DFT results

Calculations on tetragonal YIrPO (P4/nmm) with r2SCAN meta-GGA yield a nearest neighbours (Y–O) of 2.24 Å and a nearest neighbours (Ir–P) of 2.36 Å.
Calculations on monoclinic Li2MnSiO4(CO3) (P21/m) with r²SCAN+U yield a nearest neighbours (C–O) of 1.24 Å, a nearest neighbours (Si–O) of 1.61 Å, a nearest neighbours (Mn–O) of 1.85 Å and a nearest neighbours (Li–O) of 1.97 Å.
Calculations on rhombohedral Na3Sc3PuS8 (R-3m) with r2SCAN meta-GGA yield a nearest neighbours (Sc–S) of 2.60 Å, a nearest neighbours (Pu–S) of 2.67 Å and a nearest neighbours (Na–S) of 2.88 Å.
With r2SCAN meta-GGA, we obtain for Th6Mn23-type Zr6Fe23 (Fm-3m) a nearest neighbours (Fe–Fe) of 2.40 Å and a nearest neighbours (Zr–Fe) of 2.87 Å.